With r²SCAN, we obtain for triclinic Co13Fe2 in P-1 an energy of the cheapest swap of two unlike atoms of -0.07 eV.

Calculations on monoclinic InHgCuTe3 in Cm with r2SCAN+rVV10 yield an energy of the cheapest swap of two unlike atoms of 0.09 eV.

With r²SCAN, we obtain for hexagonal Ni5Ca in P6/mmm (remark: another defect is cheaper) an energy of the cheapest swap of two unlike atoms of 3.56 eV.

Calculations on InTi3C2 MAX phase (elements: metals) with r²SCAN yield an energy of the cheapest swap of two unlike atoms of 4.81 eV.

Calculations on trigonal Zn2CaN2 in P-3m1 with r²SCAN yield an energy of the cheapest swap of two unlike atoms of 3.09 eV.

Calculations on B2 AlY (elements: metals) with r²SCAN yield an energy of the cheapest swap of two unlike atoms of 1.80 eV.

Calculations on monoclinic NiFe8 in C2/m (elements: metals) with r²SCAN yield an energy of the cheapest swap of two unlike atoms of 0.06 eV.

With r²SCAN, we obtain for hexagonal Bi2CuZr6 in P-62m an energy of the cheapest swap of two unlike atoms of 1.55 eV.